DFT results

- surface step CH₃C(C)CC(CH₂)CH₂* + O* → CH₃C(C)CC(CH)CH₂* + OH* on the (101̄5) face of ruthenium: harmonic transition-state theory on rev-vdW-DF2 (remark: this method missed its lab check on barriers) log10 k_fwd (s⁻¹ per site, unit coverages) at 200 °C -1.8, log10 k_fwd (s⁻¹ per site, unit coverages) at 300 °C 0.9, log10 k_fwd (s⁻¹ per site, unit coverages) at 400 °C 2.8, log10 of the reverse reaction rate per site in s⁻¹ at unit coverages and 300 °C 3.0
- MoO(OH)Br₂* → MoOBr₂* + OH* on Mo(110): harmonic transition-state theory on RPBE//rev-vdW-DF2 (remark: further bonds break past the saddle) lg(k_fwd/s⁻¹) at 200 °C 4.2, lg(k_fwd/s⁻¹) at 300 °C 5.8, lg(k_fwd/s⁻¹) at 400 °C 7.0, log10 of the reverse reaction rate per site in s⁻¹ at unit coverages and 300 °C 4.5
- the reaction CH3CHCH2* → CH2CHCH2* + H* on Rh(111) precovered with 9.9 CO per nm², 1.01 nm² cell: harmonic transition-state theory on r²SCAN+rVV10//rev-vdW-DF2 (remark: the same calculation in rev-vdW-DF2 missed its lab check on clean surfaces' barriers; the slab's lower magnetic state isn't used) lg(k_fwd/s⁻¹) at 200 °C 10.7, lg(k_fwd/s⁻¹) at 300 °C 11.0, lg(k_fwd/s⁻¹) at 400 °C 11.2, log10 of the reverse reaction rate per site in s⁻¹ at unit coverages and 300 °C 8.0